Q: What does GGA-PBEsol give for a (010)-oriented surface of monoclinic SrBiO₂Br in P2₁/m (8.5 Å thin film)?
A: The valence band maximum below the vacuum level is 5.55 eV.

Task: estimate the HSE06+D3 result for an ultrathin sheet of monoclinic TiSn₂S₂Se₄ in C2/m (1-layer slab).
Answer: valence band maximum below the vacuum level 6.20 eV